Computed values

According to r2SCAN+rVV10, the reaction O-H* + BCl3 + MeNH2 → O-BCl2* + MeNH2·HCl (first ligand exchange) on low-cristobalite SiO2(101) carrying 4.9 single (Q³) SiOH groups per 100 Å² (computational cell spanning 1.63 nm^2) (remark: not checked against measurements) has a ΔE_coads, both molecules before reaction, negative if bound of -2.27 eV, an energy of reaction ΔEr (reactants and products both separated) of -1.24 eV, a reaction energy ΔEr before product desorption, referenced to the separated reactants of -2.61 eV and a ΔE for desorption of the volatile product of 1.37 eV.
At the r2SCAN+rVV10 level, the etch step *Al + *OH + HF(g) + NH3(g) → *Al-F + H2O(g) + NH3(g) (HF turning OH into H2O, with NH3 as the proton's relay) on hydroxylated α-Al2O3(1-102), with 4.1 terminal OH and 4.1 bridging OH per nm² (1.22 nm² cell) (remark: not checked against measurements) shows an E_coads (both molecules before reaction, negative when bound) of -2.60 eV, an energy of reaction for infinitely separated reactants and products of -0.28 eV, a reaction energy ΔE at the most favourable site found (isolated reactants to isolated products) of -0.56 eV and a reaction energy before product desorption (relative to isolated reactants) of -3.03 eV.
According to HSE06-D3(BJ)//r2SCAN+rVV10, the etch step (*Ge)2(*GeH)Ge(OH) + H2O(g) + H2O(g) → (*Ge)2Ge(OH)2 + *GeH2 + H2O(g) (H2O breaking the Ge-Ge dimer bond, with a second H2O as the proton's relay) on Ge(100)-2×1 with each dimer capped by one OH and one H and all OH aligned along one side of the row (reacting Ge with initial Ge–O 1.80 Å and Ge–Ge 2.44, 2.45, 2.51 Å, 2.51 Å bond cleaved, 1.28 nm² supercell) (remark: not checked against measurements) has an E_coads (both molecules before reaction, negative when bound) of -1.33 eV, an energy of reaction for infinitely separated reactants and products of -0.06 eV, a reaction energy before product desorption (relative to isolated reactants) of -0.57 eV and an energy required to desorb the volatile reaction product of 0.52 eV.
According to HSE06-D3(BJ)//r2SCAN+rVV10, the etch step (*N)2SiF2 + HF(g) + HF(g) → (*N)SiF3 + *NH + HF(g) (HF breaking the Si-N back bond, with a second HF as the proton's relay; once the site has reacted with 1 HF) on β-Si3N4(10-10) with surface group densities of 4.5 nm⁻² for NH2 and 4.5 nm⁻² for NH (lateral cell size: 1.32 nm²) (remark: not checked against measurements; a proton is already shared or passed in the adsorbed state) has an E_coads (both molecules before reaction, negative when bound) of -1.76 eV.
According to HSE06-D3(BJ)//r2SCAN+rVV10 with a CCSD(T) cluster correction, the etch step (*Si)GeCl3 + HF(g) + H2O(g) → *SiH + GeCl3F(g) + H2O(g) (HF breaking the last Ge-Si back bond, with H2O as the proton's relay) on H-terminated Si(111) (one H per surface Si atom) (lateral cell size: 1.15 nm²) (remark: not checked against measurements) has an E_coads (both molecules before reaction, negative when bound) of -0.69 eV, an energy of reaction for infinitely separated reactants and products of 0.43 eV, a reaction energy before product desorption (relative to isolated reactants) of -0.09 eV and a desorption energy E_des of both gas-phase products of 0.52 eV.
At the rev-vdW-DF2//r2SCAN+rVV10 level, the etch step *Ga + *NH + HF(g) + H2O(g) → *Ga-F + *NH-H + H2O(g) (HF splitting its H-F bond over Ga and NH, with H2O as the proton's relay) on GaN(10-10), with one OH on each top Ga and one H on each top N (0.99 nm² cell) (remark: not checked against measurements) shows an E_coads (both molecules before reaction, negative when bound) of -1.22 eV.
At the HSE06-D3(BJ)//r2SCAN+rVV10 with a CCSD(T) cluster correction level, the etch step (*Ge)2(*GeH)Si(OH) + HF(g) + HF(g) → (*Ge)2(*GeH)SiF + HF(g) + H2O(g) (HF replacing OH, with a second HF as the proton's relay) on Si0.5Ge0.5(100) with each Si–Ge dimer capped by OH at Si and H at Ge, alternating sides along the row (Si site with initial bond lengths Si-O 1.66 Å and Si-Ge 2.39, 2.39, 2.46 Å, breaking the 1.66 Å bond, 1.22 nm² cell) (remark: not checked against measurements; one random arrangement of the alloy) shows an E_coads (both molecules before reaction, negative when bound) of -1.23 eV.
At the RPBE//r2SCAN+rVV10 level, the reaction N-TiCl3* + NH3 + NH3 → N-TiCl2(NH2)* + NH3·HCl (co-reactant's ligand exchange; following N-H* + TiCl4 → N-TiCl3* + HCl; the grafted Ti is bonded to one N and two NH of the surface) on TiN(111) where the next N layer is entirely NH (0.93 nm² simulation cell) (remark: not checked against measurements) shows a pre-reaction co-adsorption energy of both molecules, negative for binding of -0.50 eV and an energy of the adsorbed products relative to the separated reactants, before desorption of 0.18 eV.
At the ωB97M-V//r2SCAN+rVV10 level, the etch step *TiF + *O + HF(g) + H2O(g) → *TiF-F + *O-H + H2O(g) (HF splitting its H-F bond over TiF and O, with H2O as the proton's relay) on fluorinated rutile TiO2(110), with 5.2 terminal F and 5.2 bridging F per nm² (1.15 nm² cell) (remark: not checked against measurements; sensitive to the slab's thickness; the surface is metastable, as it has a lower form) shows an E_coads of both molecules before reaction (negative if bound) of -0.79 eV and a reaction energy at infinite separation of both reactants and products of 0.75 eV.
At the rev-vdW-DF2//r2SCAN+rVV10 level, the etch step *Ti + *OH + HF(g) + NH3(g) → *Ti-F + H2O(g) + NH3(g) (HF turning OH into H2O, with NH3 as the proton's relay, with its F going to Ti) on tetragonal-phase SrTiO3(001), SrO-terminated and hydroxylated (3.3 Sr–OH–Sr bridges and 3.3 lattice OH per nm²) (in-plane supercell area: 1.21 nm2) (remark: not checked against measurements; the surface is metastable, as it has a lower form) shows an E_coads of both molecules before reaction (negative if bound) of -1.41 eV, a reaction energy at infinite separation of both reactants and products of 0.18 eV, a ΔE_rxn (separated reactants → separated products, most favourable site found) of -0.30 eV and a ΔE from separated reactants to adsorbed products, prior to desorption of -1.15 eV.